vdW-DF3-opt2 gives CsAlTe₂ (I4/mcm) (remark: doubtful: it includes the strain energy of another functional's geometry) an E_form of -0.8 eV atom⁻¹. DFT-PBEsol gives BeCd₃SeTe₃ (Cm) an E_form of -0.4 eV atom⁻¹.